Compound	Symmetry	System	Method	Remark	Result
Zn4Te3S	Pmm2	-	derived from a search for surface states (r2SCAN+rVV10)	may differ on a face or cut of like energy	semi-local surface gap normalised to the bulk value, E$_{g}$,surf/E$_{g}$,bulk 100 %
orthorhombic TaNi$_{2}$Te$_{2}$	Pnma	scheme: MBD-FI, parts: layers	HSE06+TS (on r2SCAN+rVV10's structures)	-	interlayer binding energy at the HSE06+TS level 39.24 meV/Å^2
tau-MnAl	P4/mmm	-	r2SCAN, from the Fermi surface	-	mean plasma energy ħω_p 4.14 eV
tetragonal Hf$_{2}$MoSi$_{2}$	P4/mbm	-	r2SCAN	-	compression modulus 183 GPa
rhombohedral ordered Hf$_{0.25}$Zr$_{0.75}$N	R$\bar{3}$m	-	r2SCAN	-	computed band gap 0.00 eV
Hf3Te4	P63/m	(11-20) surface	r2SCAN	-	surface energy σ 0.60 J/m^2
(100)-oriented orthorhombic Ba$_{2}$Si$_{5}$N$_{8}$ surface	Pmn2$_{1}$	-	r2SCAN	-	ionisation energy 5.03 eV
monoclinic V$_{12}$O$_{29}$	C2/m	-	r2SCAN	the magnetic order is undecided	total magnetic moment per atom 0.05 μB/atom